Calculated properties

- Hf3ZrP3O (Imma): MACE-MPA-0 (machine-learned potential) (remark: doubtful: the cell and its end members may not have kept one structure) energy of mixing ΔE_mix (reference states: Zr4P3O and Hf4P3O, both in space group Cmmm) -7.946 meV atom⁻¹